Cu2CoCrO4 (C2/m), N substituting for O (next to 3 Co and 1 Cu), 1 in 16; HSE06 hybrid DFT (remark: doubtful); calculated maximum gap around the Fermi energy: 1.817 eV; net magnetic moment of the simulation cell (spin only): 1 Bohr magnetons
tetragonal AgPtRh (P4/nmm, tetragonal); HSE06 hybrid DFT; bulk elastic modulus: 187 GPa
Ag2Ga (P-62m); r2SCAN+rVV10; density of states within about 0.4 eV of the Fermi energy: 0.304 states/eV per atom
TiMo2Si2C5 (R3m), neutral Ti vacancy, 40-atom cell; rev-vdW-DF2; density of states within about 0.4 eV of the Fermi energy: 0.367 states/eV per atom
LaCrF6 (Fm-3m), (001) surface, 12.6 Å film; r2SCAN meta-GGA; maximum local spin moment: 2.539 Bohr magnetons
monoclinic Mo6NbW3 (010) (P2_1/m, monoclinic), film thickness 6.7 Å; HSE06 hybrid DFT; density of states within about 0.2 eV of the Fermi energy: 0.690 states/eV per atom
antiperovskite Ba3SnO (Pm-3m); r2SCAN meta-GGA; lattice parameter along the a axis: 5.467 Å; vs experimental value: a = 5.448 Å (antiperovskite)
monoclinic CoMnNiSe3 (P2_1/m, monoclinic), ultrathin sheet, 1 ML; SOGGA (remark: doubtful); magnetization M: 0.15 μ_B/atom
Nb8Pd (I4/mmm), neutral Nb vacancy (8-fold site), 27-atom cell, Pd-rich; r2SCAN+rVV10; E_f: 2.90 eV
tetragonal Ca2LaNi (P4mm, tetragonal); HSE06 hybrid DFT; calculated bandgap energy: 0.00 eV
MgLaCu2 (P63/mmc), (10-10) surface, 4.0 Å film; HSE06 hybrid DFT; WF: 2.83 eV
monoclinic BaGaSb3Sn (010) (P2_1/m, monoclinic), film thickness 4.5 Å; HSE06 hybrid DFT; calculated bandgap energy: 0.87 eV
InAlO3 (R3c); r2SCAN+D3(BJ)-ATM; calculated bandgap energy: 3.22 eV
monoclinic Br4HgTl2 (001) (C2/m, monoclinic), film thickness 7.4 Å; DFT (PBEsol); ionization potential (IP): 5.66 eV
tetragonal BaCo2N2 (I4/mcm, tetragonal); DFT (PBEsol); average volume per atom: 16.0 Å³ per atom
orthorhombic NbO8Ti2V (010) (Imm2, orthorhombic), film thickness 9.8 Å; HSE06 hybrid DFT; maximum local spin moment: 1.565 Bohr magnetons